Calculated properties

With GGA-PBEsol, we obtain for AuAsS (space group Pnma) a DOS within ~0.4 eV of E_F of 0.204 states/eV per atom, a G_H of 9.17 GPa, a VRH Young's modulus of 26.34 GPa, an isotropic Poisson ratio (VRH) of 0.437, a polycrystalline longitudinal elastic wave velocity v_l of 3.291 km/s and an aggregate shear-wave velocity V_S of 1.103 km/s.
With GGA-PBEsol, we obtain for Hf2Ni2AlSb (space group I-42d) a computed bandgap energy of 0.51 eV.